compound & symmetry & theory & result \\
\hline
Hf$_{3}$N$_{2}$Te & P6$_{3}$/mmc, no. 194 & r²SCAN & crystallographic density D$_{x}$ 12.78 g cm⁻³; ΔE vs. competing phases 273 meV per atom; cohesive energy 6.44 eV atom⁻¹; DOS(E$_{F}$) 0.21 per eV per atom \\
Ga$_{2}$Os$_{5}$Ta$_{2}$ & Cmcm, no. 63 & r²SCAN & rigidity modulus 126 GPa; Young's modulus 332 GPa \\